DFT results

Crystal; Theory; Remark; Adsorption free energy in the harmonic approximation at 200 °C and 10 Pa [eV]; Adsorption free energy in the harmonic approximation at 300 °C and 10 Pa [eV]; Adsorption free energy in the harmonic approximation at 400 °C and 10 Pa [eV]
CH4 adsorbed on Mo/N-terminated β-Mo2N(001); optB88-vdW//rev-vdW-DF2; the same calculation in rev-vdW-DF2 missed its lab check on binding energies; 0.65; 0.83; 1.00